DFT results

Our DFT code (r2SCAN) gives WSe2:Nb ([Nb] = 10^20.51 cm⁻³, growth temperature 1100 °C, anion share 0.7) a log₁₀ of the free-hole density nh in cm⁻³ of 20.51, an acceptor binding energy of 0.0823 eV, a solid solubility as log10(atoms/cm³) of 21.08 and a chemical-potential supersaturation of -0.383 eV.

HSE (33% exact exchange) defect energies in mass action predicts that lithium-doped SnS with a dopant concentration of 10^20 cm⁻³, annealed at 350 °C after growth at 700 °C, an anion share of 1 and a hydrogen partial pressure of 10^−4 bar (remark: hydrogen from H2 or its compound with the anion, whichever gives it the lower chemical potential) has a log₁₀ of the free-hole density nh in cm⁻³ of 20.05 and a log₁₀ of the concentration of compensating charges in cm⁻³ of 16.6.

VASP (PBEsol with hybrid band edges) gives SiGe grown at 900 °C with 10% Ge and Ga doping of 10^19.55 cm⁻³ a log₁₀ of the free-hole density nh in cm⁻³ of 19.55, an acceptor binding energy of 0.0396 eV and a chemical-potential supersaturation of -0.0410 eV.

VASP (PBEsol with hybrid band edges) gives WS2:Nb ([Nb] = 10^15.7 cm⁻³, growth temperature 775 °C, anion share 0.6) a log₁₀ of the free-hole density nh in cm⁻³ of 15.46 and a chemical-potential supersaturation of -1.55 eV.

VASP (PBEsol with hybrid band edges) gives GaAs:Zn ([Zn] = 10^19.15 cm⁻³, growth temperature 850 °C, anion share 0.8) a log₁₀ of the free-hole density nh in cm⁻³ of 19.14, an acceptor binding energy of 0.0223 eV and a chemical-potential supersaturation of -0.491 eV.

VASP (PBEsol) predicts that hexagonal 4H-SiC with Al at a doping level of 10^20.2 cm⁻³ (growth conditions: 2200 °C, anion share 1) has a log₁₀ of the free-hole density nh in cm⁻³ of 19.77, an acceptor binding energy of 0.160 eV, a log₁₀ of the concentration of compensating charges in cm⁻³ of 16.23 and a chemical-potential supersaturation of -0.512 eV.

VASP (PBEsol with hybrid band edges) predicts that SnS:Tl ([Tl] = 10^18.72 cm⁻³, growth temperature 400 °C, anion share 1) has a log₁₀ of the free-hole density nh in cm⁻³ of 18.98 and a chemical-potential supersaturation of -0.418 eV.

VASP (PBEsol with hybrid band edges) predicts that CuI:Li ([Li] = 10^16.5 cm⁻³, growth temperature 260 °C, anion share 0.92) has a log₁₀ of the free-hole density nh in cm⁻³ of 19.11, a log₁₀ of the concentration of compensating charges in cm⁻³ of 17.03, a solid solubility as log10(atoms/cm³) of 21.29 and a chemical-potential supersaturation of -0.507 eV.

Our DFT code (r2SCAN) predicts that ZnTe, doped with 10^17 cm⁻³ As, grown at 1000 °C with anion share 0.2 has a log₁₀ of the free-hole density nh in cm⁻³ of 18.08, a log₁₀ of the concentration of compensating charges in cm⁻³ of 12.93 and a chemical-potential supersaturation of -1.51 eV.

VASP (PBEsol) predicts that Si grown at 1200 °C and doped with Ga to 10^19.84 cm⁻³ has a log₁₀ of the free-hole density nh in cm⁻³ of 19.84, a solid solubility as log10(atoms/cm³) of 20.35 and a chemical-potential supersaturation of -0.195 eV.

VASP (PBEsol) gives zinc-doped CuInS2 with a dopant concentration of 10^20.7 cm⁻³, annealed at 400 °C after growth at 950 °C, an anion share of 1, a copper share of 1 and a hydrogen partial pressure of 10^−2 bar (remark: hydrogen from H2 or its compound with the anion, whichever gives it the lower chemical potential) a log₁₀ of the free-hole density nh in cm⁻³ of 20.80, an acceptor binding energy of 0.0495 eV, a log₁₀ of the concentration of compensating charges in cm⁻³ of 19.86, a solid solubility as log10(atoms/cm³) of 21.29 and a chemical-potential supersaturation of -0.158 eV.

VASP (PBEsol with hybrid band edges) gives silicon–germanium containing 30% germanium and 10^19.25 boron atoms/cm³, annealed at 625 °C following growth at 900 °C in a hydrogen ambient of 10^0 bar a log₁₀ of the free-hole density nh in cm⁻³ of 19.25 and a chemical-potential supersaturation of -0.0359 eV.

HSE (33% exact exchange) defect energies in mass action gives GaAs, doped with 10^18.83 cm⁻³ Be, grown at 1000 °C with anion share 0.25 a log₁₀ of the free-hole density nh in cm⁻³ of 18.83, a log₁₀ of the concentration of compensating charges in cm⁻³ of 13.25, a solid solubility as log10(atoms/cm³) of 19.78 and a chemical-potential supersaturation of -0.493 eV.

VASP (PBEsol with hybrid band edges) predicts that MoS2 with a WS2 content of 15% and phosphorus doping of 10^17.95 cm⁻³, for a growth temperature of 650 °C and an anion share of 0.67 has a log₁₀ of the free-hole density nh in cm⁻³ of 16.43, a solid solubility as log10(atoms/cm³) of 16.95 and a chemical-potential supersaturation of 0.315 eV.

VASP (PBEsol with hybrid band edges) predicts that GaAs:Mg ([Mg] = 10^18.3 cm⁻³, growth temperature 800 °C, anion share 0.5) has a log₁₀ of the free-hole density nh in cm⁻³ of 18.30, a log₁₀ of the concentration of compensating charges in cm⁻³ of 15.04 and a chemical-potential supersaturation of -0.150 eV.

VASP (PBEsol with hybrid band edges) predicts that GaP:Zn ([Zn] = 10^17.3 cm⁻³, growth temperature 600 °C, anion share 0) has a log₁₀ of the free-hole density nh in cm⁻³ of 17.25, a log₁₀ of the concentration of compensating charges in cm⁻³ of 14.77 and a chemical-potential supersaturation of -0.0562 eV.

VASP (PBEsol with hybrid band edges) gives ZnTe with a ZnSe content of 15% and lithium doping of 10^16.12 cm⁻³, for a growth temperature of 720 °C and an anion share of 0.9 a log₁₀ of the free-hole density nh in cm⁻³ of 16.58, a log₁₀ of the concentration of compensating charges in cm⁻³ of 14.12, a solid solubility as log10(atoms/cm³) of 20.42 and a chemical-potential supersaturation of -0.897 eV.

Our DFT code (r2SCAN) predicts that beryllium-doped GaP containing 32 mol% GaAs, with a dopant concentration of 10^19.3 cm⁻³, after growth in 10^−1 bar of hydrogen at 1000 °C and anion share 0.5 followed by annealing at 550 °C has a log₁₀ of the free-hole density nh in cm⁻³ of 19.30, an acceptor binding energy of 0.0331 eV and a chemical-potential supersaturation of -0.634 eV.

VASP (PBEsol) predicts that Ge with 35% Si, doped with 10^19.5 cm⁻³ Al, grown at 900 °C has a log₁₀ of the free-hole density nh in cm⁻³ of 19.51 and a chemical-potential supersaturation of -0.416 eV.

VASP (PBEsol) predicts that cubic (3C) SiC with gallium doping of 10^17 cm⁻³, grown at 1425 °C and anion share 0.8 has a log₁₀ of the free-hole density nh in cm⁻³ of 16.95, a log₁₀ of the concentration of compensating charges in cm⁻³ of 13.29, a solid solubility as log10(atoms/cm³) of 17.58 and a chemical-potential supersaturation of -0.196 eV.

VASP (PBEsol) predicts that CdTe doped to 10^17.3 atoms/cm³ with arsenic and to 10^16.8 atoms/cm³ with chlorine (grown at 420 °C, anion share 0.2) has a log₁₀ of the free-hole density nh in cm⁻³ of 17.07, an acceptor binding energy of 0.0498 eV, a solid solubility as log10(atoms/cm³) of 18.65 and a chemical-potential supersaturation of -0.0948 eV.

VASP (PBEsol with hybrid band edges) gives SnSe:Tl ([Tl] = 10^20.2 cm⁻³, growth temperature 500 °C, anion share 1) a log₁₀ of the free-hole density nh in cm⁻³ of 20.20, a log₁₀ of the concentration of compensating charges in cm⁻³ of 16.78, a solid solubility as log10(atoms/cm³) of 20.43 and a chemical-potential supersaturation of -0.105 eV.

VASP (PBEsol with hybrid band edges) predicts that Ge grown at 700 °C and doped with Ga to 10^18.5 cm⁻³ has a log₁₀ of the free-hole density nh in cm⁻³ of 18.50, an acceptor binding energy of 0.00817 eV, a solid solubility as log10(atoms/cm³) of 20.49 and a chemical-potential supersaturation of -0.877 eV.

Our DFT code (r2SCAN) predicts that 4H-SiC, doped with 10^18.8 cm⁻³ Al, grown at 1950 °C with anion share 0.5 and 10^−1 bar of hydrogen (remark: hydrogen from H2 or its compound with the anion, whichever gives it the lower chemical potential) has a log₁₀ of the free-hole density nh in cm⁻³ of 18.08, an acceptor binding energy of 0.160 eV, a log₁₀ of the concentration of compensating charges in cm⁻³ of 13.65 and a chemical-potential supersaturation of -1.26 eV.

HSE06 defect energies in mass-action equilibrium predicts that CuScO2, doped with 10^20.05 cm⁻³ Ca, grown at 1100 °C with anion share 0.68 and copper share 1 and 10^0 bar of hydrogen, annealed at 875 °C (remark: hydrogen from H2 or its compound with the anion, whichever gives it the lower chemical potential) has a log₁₀ of the free-hole density nh in cm⁻³ of 19.19.

VASP (PBEsol with hybrid band edges) predicts that Na-doped CuGaSe2 (10^18 cm⁻³) grown at 575 °C with an anion share of 0.9 and a Cu share of 0.2 has a log₁₀ of the free-hole density nh in cm⁻³ of 17.01, an acceptor binding energy of 0.0408 eV, a log₁₀ of the concentration of compensating charges in cm⁻³ of 20.51 and a chemical-potential supersaturation of -0.215 eV.

Our DFT code (r2SCAN) gives magnesium-doped GaP with a dopant concentration of 10^18.85 cm⁻³, annealed at 475 °C after growth at 1000 °C, an anion share of 0.5 and a hydrogen partial pressure of 10^−1 bar a log₁₀ of the free-hole density nh in cm⁻³ of 18.85, a log₁₀ of the concentration of compensating charges in cm⁻³ of 13.43 and a chemical-potential supersaturation of -0.144 eV.

Our DFT code (r2SCAN) gives Si with 25% Ge, doped with 10^20 cm⁻³ Al, grown at 900 °C with 10^−1 bar of hydrogen, annealed at 300 °C a log₁₀ of the free-hole density nh in cm⁻³ of 20.00, an acceptor binding energy of 0.0268 eV and a chemical-potential supersaturation of 0.0418 eV.

VASP (PBEsol) predicts that GaSb:Zn ([Zn] = 10^19 cm⁻³, growth temperature 650 °C, anion share 0.3) has a log₁₀ of the free-hole density nh in cm⁻³ of 19.63, an acceptor binding energy of 0.0105 eV, a log₁₀ of the concentration of compensating charges in cm⁻³ of 14.98, a solid solubility as log10(atoms/cm³) of 20.60 and a chemical-potential supersaturation of -0.644 eV.

HSE (33% exact exchange) defect energies in mass action predicts that GaAs with a GaP content of 20% and beryllium doping of 10^19.5 cm⁻³, for a growth temperature of 1000 °C and an anion share of 0.4 has a log₁₀ of the free-hole density nh in cm⁻³ of 19.29 and a chemical-potential supersaturation of -0.242 eV.

VASP (PBEsol) predicts that MoS2:Nb ([Nb] = 10^20.7 cm⁻³, growth temperature 1100 °C, anion share 0.9) has a log₁₀ of the free-hole density nh in cm⁻³ of 20.70, an acceptor binding energy of 0.0980 eV, a solid solubility as log10(atoms/cm³) of 21.00 and a chemical-potential supersaturation of -0.250 eV.

VASP (PBEsol) predicts that GaAs:C ([C] = 10^19.5 cm⁻³, growth temperature 550 °C, anion share 0.8) has a log₁₀ of the free-hole density nh in cm⁻³ of 19.20, a log₁₀ of the concentration of compensating charges in cm⁻³ of 18.72 and a chemical-potential supersaturation of 1.78 eV.